crystal	space group	system	functional	remark	result
Al at the Σ17 (530)[001] symmetric tilt grain boundary in bcc Mo	-	substituting on the most compressed Mo site, one solute atom per 0.87 nm²	r2SCAN	this method missed its lab check	E_seg relative to a substitutional site in bulk Mo (negative if bound) -0.02 eV
alpha-phase Al₂O₃ with a clean exposed (0001) plane	-	ordered monolayer of the thiol C11H24S (R-SH → RS* + H*, R = undecyl, H* on a surface anion), packing density 2.56 molecules/nm², 1 per supercell	rev-vdW-DF2	not checked against measurements	grafting energy per molecule from the vapour onto the ungrafted surface (favourable when negative) -2.30 eV; ΔE_rxn per unit area (vs uncoated surface + gas, negative if exothermic) -5.9 eV/nm²
gaseous InMe(NH2)⁺	-	singlet, cation of: amido(methyl)indium	ωB97X-D3(BJ)	-	energy of zero-point vibrations 1.658 eV; lowest normal-mode frequency (harmonic) 44 1/cm; highest harmonic vibrational frequency 3691 1/cm
bare AlAs(110) surface	-	reaction P (adatom) + As (top layer) → P (top layer) + As (adatom) (an adatom's exchange into the top layer), periodic surface cell, 1.36 nm²	transition-state theory on RPBE//r²SCAN+rVV10	not checked against measurements; a lower path may exist	log k (base 10, s⁻¹), 400 °C 6.6; log k (base 10, s⁻¹), 550 °C 7.8; log k (base 10, s⁻¹), 700 °C 8.5
tungsten	Im-3m	migration of the S interstitial, P_S₂ = 1 bar, hypothetical dilute solution with compound formation suppressed	RPBE + harmonic transition-state theory on rescaled r²SCAN geometries and vibrations	not checked against measurements; the barrier differs much at the rougher settings that chose the path	log₁₀ of the permeability Φ (atoms m⁻¹ s⁻¹) at 100 °C -59.2; log₁₀ of the permeability Φ (atoms m⁻¹ s⁻¹) at 400 °C -25.3; log₁₀ of the permeability Φ (atoms m⁻¹ s⁻¹) at 800 °C -9.5
amorphous In-Ga-Zn-O (In:Ga:Zn = 1:1:2)	-	O atom (bonded to 1 In, 1 Ga and 1 Zn; to 2 In, 1 Ga and 1 Zn without the defect; 2.41 Å from the defect) at an O vacancy (charge +2; the missing O was bonded to 2 In and 1 Ga; nearest metals In at 2.2 Å, Ga at 2.5 Å, In at 2.5 Å, Zn at 3.4 Å and In at 3.9 Å)	LAK on r²SCAN geometries	such values missed their lab check; a learned potential made the glass; includes a lasting rearrangement of the glass	C_Q (e²qQ/h) of ¹⁷O 4.37 MHz
SiO₂ (amorphous, Si-CH₃ coverage 4.1 nm⁻²)	-	surface Si atom (bonded to 2 O and C, and to O of the adsorbate; 1.8 Å below the adsorbate-free surface's top heavy atom) beside reacted butanal (turned into C5H11O (with CH3 from the slab, on Si)), surface concentration Γ = 0.69 nm⁻²	PBEsol ΔSCF on r²SCAN+rVV10 geometries	its lab check passed, but had no case like this; one small patch, and a learned potential made the glass; other products may be lower	E_B(Si 2p3/2) (adsorbate-free surface E_vac = 0, calibrated to one experimental line) 106.81 eV; Si 2p3/2 relative binding energy (substrate line set to zero) -1.02 eV
TiN(100) (clean surface)	-	reaction C6H9* + H2O → hexyne + OH* at a full inhibitor layer of 3-hexyne (bound by hexyne → C6H9* + ½ H2; 2.8 per nm²), simulation cell cross-section 1.78 nm²	rev-vdW-DF2//r²SCAN+rVV10	r2SCAN+rVV10 missed its lab check on layers' densities and losses	activation energy E_a referenced to the adsorbed state 0.52 eV; transition-state energy referenced to the reactants at infinite separation -0.47 eV; energy change of reaction from isolated reactants to adsorbed products -1.30 eV; reaction energy between isolated reactants and isolated products -0.23 eV; ΔE_des (gaseous product) 1.07 eV